DFT results

We ran PBEsol on AgZrZnSn (Pmmm) (in the unit cell of MgZrZnSn) and found that its dimensionless electron–phonon coupling λ$_{el}$-ph is 0.290 and its electronic mean free path at T = 300 K is 10.18 nm.
We ran PET-OMAD-S (machine-learned potential) on kesterite Ag$_{2}$ZnSiSe$_{4}$ and found that its B$_{0}$ is 60 GPa.
When Ga$_{2}$Al$_{2}$PSb$_{3}$ (Cm) is calculated with PET-OMat-S (machine-learned potential) (remark: without LO-TO splitting), the highest-frequency Γ mode without LO–TO splitting is 341 cm⁻¹.
When Sc$_{2}$InGaN$_{4}$ (Cmmm) is calculated with r²SCAN, the mass per unit volume is 6.053 g/cm^3, the mean distance to the closest neighbouring atom is 2.201 angstrom, the unit-cell parameter a is 6.336 angstrom, the unit cell dimension b is 9.087 angstrom, the c-axis length is 3.150 angstrom and the mean bond length between the Ga site and its 6 nearest neighbours is 2.181 angstrom.
When Nb$_{3}$Ti$_{2}$Mo$_{4}$ (P$\bar{3}$m1) (in the unit cell of Nb$_{3}$W$_{2}$Mo$_{4}$) is calculated with HSE12, the calculated band-gap energy is 0.00 eV.
When KBiIn$_{2}$I$_{5}$Cl (P1) is calculated with r²SCAN, the m$_{h}$* (harmonic average over directions) is 2.248 m_e.
When V$_{5}$Mo$_{2}$ (I4/mmm) (at a pressure of 5 GPa) is calculated with HSE03, the mean atomic volume is 13.4 Å³ per atom.
We ran HSEsol on Sc4SiGeS2 (I-4m2) (on the lattice of Y4SiGeS2) and found that its calculated band-gap energy is 0.00 eV.
We ran optB88-vdW on Ru$_{2}$Ni$_{2}$GeSi (P4mm) (remark: doubtful: it includes the strain energy of another functional's geometry) and found that its ΔE$_{f}$ is -0.20 eV per atom.
When LiCu$_{3}$TiTe$_{4}$ (P$\bar{4}$3m) (+4.5% biaxial strain parallel to (111), zero out-of-plane strain) is calculated with HSEsol+SOC (remark: without LO-TO splitting), the highest-frequency Γ mode without LO–TO splitting is 295 cm⁻¹.
When MnAl$_{2}$ (P4/mmm) is calculated with HSE06 (remark: doubtful), the mean atomic volume is 17.8 Å³ per atom.
When Rb$_{2}$YH$_{5}$ (I4mm) is calculated with PBEsol, the frequency of the lowest Γ-point optical mode (negative values denote imaginary frequencies) is -137.6 cm⁻¹, the average ε$_{∞}$ is 2.197, the orientationally averaged refractive index in the long-wavelength limit is 1.482 and the extraordinary minus ordinary refractive index is -0.061.
We ran AM05 on LiSrP (P6$_{3}$/mmc) and found that its calculated E$_{g}$^dir is 1.379 eV.
When CdSiN$_{2}$ (I$\bar{4}$2d) is calculated with SCAN+rVV10, the calculated E$_{g}$^dir is 2.730 eV.
We ran r²SCAN on SrGa$_{4}$O$_{7}$ (C2/c) and found that its frequency of the lowest Γ-point optical mode (negative values denote imaginary frequencies) is 74.47 cm⁻¹, its average ε$_{∞}$ is 3.111 and its orientationally averaged refractive index in the long-wavelength limit is 1.764.
We ran r²SCAN on Si$_{6}$GeCSn$_{4}$ (C2) (+2.4% equibiaxial strain in (001)) (remark: without LO-TO splitting) and found that its highest-frequency Γ mode without LO–TO splitting is 542 cm⁻¹.